DFT results

r2SCAN+rVV10 gives a single Cu adatom at a close-packed step on Cu(100) with Ge in every other edge site (remark: the added element's arrangement is assumed) an E(step foot) − E(terrace) of -0.334 eV.